Simulation summary

Si5Sn (No. 155) by PET-MAD-S 1.6 (machine-learned potential) -> G_VRH 15.16 GPa, Hill Young's modulus E_H 42.25 GPa, C11 75.80 GPa, C12 47.70 GPa, C13 80.58 GPa, C33 140.0 GPa
Al4PN3 (No. 215) by DFT-PBEsol -> G_VRH 82.41 GPa, Hill Young's modulus E_H 210.1 GPa, frequency of the highest optical mode at Γ in the computed cell 565.8 1/cm, AlP–AlN mixing energy (F-43m endmembers as reference) 267.7 meV/atom, Voigt-Reuss-Hill Poisson ratio ν_VRH 0.274, empirically estimated Vickers hardness 12.44 GPa
InBP2 (No. 115) by PET-OMAD-S (machine-learned potential) -> G_VRH 57.93 GPa, Hill Young's modulus E_H 145.8 GPa, frequency of the highest optical mode at Γ in the computed cell 628.8 1/cm, Voigt-Reuss-Hill Poisson ratio ν_VRH 0.258, polycrystalline P-wave velocity 6.326 km/s, isotropic aggregate V_S 3.611 km/s
TiMo5Pt2 (No. 115) by PET-OMat-S (machine-learned potential) -> G_VRH 71.76 GPa, Hill Young's modulus E_H 195.2 GPa, C11 375.9 GPa, C12 170.4 GPa, C13 157.6 GPa, C33 373.4 GPa
CaCN2 (No. 166) by DFT (LDA) -> G_VRH 13.05 GPa, Hill Young's modulus E_H 37.20 GPa, C11 109.9 GPa, C12 44.72 GPa, C13 65.48 GPa
Ti2RuAl (P4/mmm) by SevenNet-l3i5 (machine-learned potential) -> G_VRH 25.62 GPa, Hill Young's modulus E_H 72.87 GPa, C11 192.2 GPa, C12 147.9 GPa, C13 142.0 GPa, C33 168.0 GPa
NaCl-type RbBr by PET-OMAD-S (machine-learned potential) -> G_VRH 6.79 GPa, Hill Young's modulus E_H 17.24 GPa, C11 31.14 GPa, C12 3.11 GPa, C44 3.99 GPa, Voigt-Reuss-Hill Poisson ratio ν_VRH 0.269; vs experiment: shear modulus 6.5 GPa (298 K, Hill average of single-crystal elastic constants, ultrasonic), Young's modulus 17 GPa (polycrystal, 298 K), C11 31.57 GPa (NaCl structure, single crystal, 298 K, adiabatic, ultrasonic), C12 5 GPa (cubic, single crystal, 300 K), C44 3.85 GPa (rock salt, single crystal), Poisson's ratio 0.29 (polycrystal, 298 K)
ordered Sn0.125Si0.875 (No. 160) by DFT-PBEsol -> G_VRH 46.75 GPa, Hill Young's modulus E_H 117.8 GPa, C11 144.8 GPa, C12 54.78 GPa, C13 42.03 GPa, C33 170.6 GPa